Compound & Space group & Case & Theory & Result \\
\hline
cubic manganese silicide (Mn$_{11}$Si$_5$) & Pm-3m & - & r²SCAN & lowest bulk plasmon energy 22.02 eV \\
RbSn2(PO4)3 & R-3 & Sb on Sn's site, site 6c at 0 0 0.34 & DD-RSH-CAM & (1+/1−) level relative to the valence band maximum 5.83 eV; (1+/1−) level's depth below the conduction band minimum 2.49 eV \\